Computed values

r2SCAN+U gives the rhombohedral Zn2Fe3CrO8 (11-23) surface [R-3m] (remark: may be polar) a surface energy σ of 1.49 J m⁻².
r2SCAN+rVV10 predicts that the monoclinic In7GaSe20 (20-1) surface [Cm] (remark: perhaps lowered by a distortion) has a surface energy σ of 0.16 J m⁻².
DFT-r2SCAN predicts that the monoclinic MoRu2 (20-1) surface [C2/m] has a surface energy σ of 2.49 J m⁻².
DFT-r2SCAN predicts that the cubic Sc2PdAg (331) surface [Fm-3m] has a surface energy σ of 1.31 J m⁻².
r2SCAN+rVV10 gives the orthorhombic Mg7Tl5 (312) surface [Cmmm] a surface energy σ of 0.57 J m⁻².
DFT-r2SCAN predicts that the monoclinic Bi3InTa4O16 (100) surface [P2] has a surface energy σ of 0.76 J m⁻².
DFT-r2SCAN gives the hexagonal Hf6FeGa2 (10-10) surface [P-62m] a surface energy σ of 1.86 J m⁻².
DFT-PBEsol gives the monoclinic Sc4V23NiGe24 (110) surface [C2] (spin-paired calculation) a surface energy σ of 1.99 J m⁻².
DFT-r2SCAN predicts that the (101) surface of In2TeS2 [I41md] has a surface energy σ of 0.44 J m⁻².
DFT-r2SCAN gives the rhombohedral Ta6Nb (32-51) surface [R-3] a surface energy σ of 2.75 J m⁻².
r2SCAN+rVV10 gives the tetragonal Zr4TiSiSb2 (210) surface [I4/mcm] a surface energy σ of 1.91 J m⁻².
DFT-r2SCAN gives the (01-12) surface of Sr9Ca17BeO27 [R3m] a surface energy σ of 0.65 J m⁻².
DFT-r2SCAN predicts that the (001) surface of TmNiSi2 [Cmcm] (no spin) has a surface energy σ of 1.52 J m⁻².
r2SCAN+rVV10 predicts that the tetragonal AgAlSiSe4 (105) surface [I-4] has a surface energy σ of 0.52 J m⁻².
DFT-r2SCAN gives the triclinic PbTi7O16 (001) surface [P1] a surface energy σ of 0.97 J m⁻².
DFT-r2SCAN predicts that the triclinic Y6Bi17NiO36 (100) surface [P1] has a surface energy σ of 0.41 J m⁻².
DFT-r2SCAN predicts that the tetragonal Lu2Au2Sn (100) surface [P4/mbm] has a surface energy σ of 1.16 J m⁻².
DFT-r2SCAN predicts that the (310) surface of MnO2 [I4/m] has a surface energy σ of 1.11 J m⁻².
DFT-r2SCAN gives the triclinic Sr8HfZr7O24 (201) surface [P-1] a surface energy σ of 1.34 J m⁻².
r2SCAN+rVV10 gives the (10-10) surface of wurtzite InSb [P63mc] a surface energy σ of 0.48 J m⁻².
DFT-r2SCAN predicts that the (010) surface of Cs2SiP2 [Ibam] has a surface energy σ of 0.13 J m⁻².
DFT-r2SCAN gives the (001) surface of GdNiGa3Ge [I4/mmm] a surface energy σ of 1.10 J m⁻².
DFT-r2SCAN gives the rhombohedral Ca2RhZn3 (02-21) surface [R-3m] a surface energy σ of 0.91 J m⁻².
r2SCAN+rVV10 predicts that the monoclinic CsPI3 (11-1) surface [P2_1/c] has a surface energy σ of 0.22 J m⁻².